First-principles data

hybrid DFT (HSE06) predicts that a (010)-oriented surface of GeMgO₆Sc₂ [P2₁/c, #14] (5.3 Å thick film) has a calculated lowest direct band-gap energy E_dir of 4.866 eV. DFT (PBEsol) predicts that a neutral vacancy on the Nb sublattice (V_Nb) in BiLi₂NbO₆ [R3̄, #148] (40-atom supercell, referenced to the pure elements) has a defect formation enthalpy ΔHf of 17.83 eV.